Si replacing As next to a missing As atom in gallium arsenide GaAs (charge -1, spin 1/2, about C1 symmetry, nucleus: Ga with 3 As at 2.51 to 2.65 Å and 1 Ga at 2.90 Å, 3.57 Å from the atom with the most spin) was studied in DD-PBE0 on HSE06 geometries (remark: this charge is never the stable one; the isotropic part lacks core polarization), where its gallium-69 contact hyperfine constant equals 242 MHz and its anisotropic part (A∥ − a_iso)/2 of the ⁶⁹Ga hyperfine interaction equals 7.41 MHz.
Within PBEsol ΔSCF on r²SCAN+rVV10 geometries, a surface O atom (bonded to H and 2 Zr, and to Al of the adsorbate; 0.1 Å above the adsorbate-free surface's top heavy atom) beside the adsorbed product of the step O-H* + AlCl3 → O-AlCl2* + HCl on hydroxylated m-ZrO2(001) slab with 7.5 bridge-bonded OH per nm² of surface (at a coverage of 0.93/nm²) (remark: its lab check passed, but had no case like this; the product may have lower forms) is found to have an O 1s binding energy (referenced to the vacuum level of the adsorbate-free surface, calibrated to one measured line) of 537.16 eV and an O 1s core-level shift with respect to the substrate line of 2.03 eV.